Calculated properties

Formula & Space group & System & Method & Remark & Result & lab value \\
\hline
Y$_2$CuSn & P4/mmm, #123 & - & PET-OMAD-S (machine-learned potential) & - & lowest optical phonon at the zone centre (negative if imaginary) 23.66 cm⁻¹ & - \\
wurtzite CdSe & P63mc & +1.5% uniaxial strain along [11-20], other dimensions held & TPSSh & - & computed smallest direct gap 1.356 eV & unstrained CdSe (P63mc): band gap = 1.73 eV (bulk) \\
Cs3Au2Br & Immm & at 1 GPa & PET-OMat-S (machine-learned potential) & - & volume 46.5 Å³ per atom & - \\
elpasolite Rb$_2$NaAlF$_6$ & - & - & DFT-PBEsol & doubtful & hole mass (harmonic mean over directions) 4.243 m_e & - \\
La$_2$NiCu$_3$ & Pmm2, #25 & - & DFT (LDA) & - & density of states within about 0.2 eV of the Fermi level 0.675 states/eV per atom & - \\
LaPtSi & I4$_1$md, #109 & (001) plane strained biaxially by -1% & DFT-r2SCAN & - & strain normal to the (001) plane 0.954 % & - \\
Yb$_6$NbO$_{12}$ & R$\bar{3}$, #148 & - & optB88-vdW & - & density of states within about 0.4 eV of the Fermi level 0.558 states/eV per atom & - \\
Y$_2$Mn$_3$RuSi$_4$ & C222, #21 & - & MACE-MPA-0 (machine-learned potential) & - & volume 16.2 Å³ per atom & - \\